When intermetallic Zn2InSn2 in P4/mbm is calculated with DFT (r2SCAN), the formation energy per atom is 0.17 eV per atom.

We ran DFT (r2SCAN) on Na2Sc(CO3)(PO4) in P2_1/m and found that its formation energy per atom is -2.52 eV per atom.

We ran DFT (r2SCAN) on HfTi2NbN4 in P2/m and found that its formation energy per atom is -1.71 eV per atom.

We ran r2SCAN+U on Fe3Al5O12 in C2/m and found that its formation energy per atom is -2.70 eV per atom.

We ran r2SCAN+U on FeSn3(PO4)6 in R3 and found that its formation energy per atom is -2.09 eV per atom.

We ran DFT (r2SCAN) on Cu12Zn3Ga in P4/mmm and found that its formation energy per atom is -0.08 eV per atom.

We ran DFT (r2SCAN) on intermetallic CaScPt2Zn in I-4m2 and found that its formation energy per atom is -0.98 eV per atom.

We ran DFT (r2SCAN) on CaMnIrP2 in I-4m2 and found that its formation energy per atom is -0.89 eV per atom.

We ran DFT (r2SCAN) on Cu2MnGeSe4 in I-42m and found that its formation energy per atom is -0.46 eV per atom.

When potassium cadmium fluoride (K4CdF6) in R-3c is calculated with DFT (r2SCAN), the formation energy per atom is -2.82 eV per atom.

We ran DFT (r2SCAN) on Y3Mn3S8 in R-3m and found that its formation energy per atom is -1.71 eV per atom.

When intermetallic Ni2Pd3Pt2 in C2/m is calculated with DFT (r2SCAN), the formation energy per atom is -0.05 eV per atom.

We ran DFT (r2SCAN) on K2CeTeO6 in Fm-3m and found that its formation energy per atom is -2.25 eV per atom.

When intermetallic In3Ga4Sn4 in Amm2 is calculated with DFT (r2SCAN), the formation energy per atom is 0.14 eV per atom.

We ran r2SCAN+U on MnFe3Sb2(PO4)6 in P1 and found that its formation energy per atom is -2.15 eV per atom.

When C8H16N2O4 in P21 is calculated with r2SCAN+rVV10, the formation energy per atom is -0.44 eV per atom.

We ran DFT (r2SCAN) on Rh2FeSi in P4/mmm and found that its formation energy per atom is -0.54 eV per atom.

When actinium chromium plutonium oxide (AcCrPuO6) in P-31c is calculated with DFT (r2SCAN), the formation energy per atom is -2.94 eV per atom.

When Cs2U3Po2O14 in P-1 is calculated with DFT (r2SCAN), the formation energy per atom is -2.52 eV per atom.

When ordered Cd0.75Zn0.25F2 in Pm-3m is calculated with DFT (r2SCAN), the formation energy per atom is -2.47 eV per atom.

When cesium cerium silver sulfide (Cs4Ce3AgS8) in R-3m is calculated with r2SCAN+rVV10, the formation energy per atom is -1.73 eV per atom.

When cesium thallium fluoride (Cs5TlF6) in C2/m is calculated with DFT (r2SCAN), the formation energy per atom is -2.68 eV per atom.

We ran DFT (r2SCAN) on intermetallic Ba4Pd2Zn3 in C2/m and found that its formation energy per atom is -0.37 eV per atom.

We ran DFT (r2SCAN) on thallium chromium neptunium sulfide (Tl3CrNp2S6) in C2/m and found that its formation energy per atom is -1.25 eV per atom.